crystal, symmetry, case, theory, calculated bandgap energy [eV]
HfZrGe2O8, P-42m, -, mBJ, 2.97
ordered W0.5Mo0.5S0.25Se1.75, P3m1, +0.5% biaxial strain in the (0001) plane, r2SCAN+rVV10, 0.51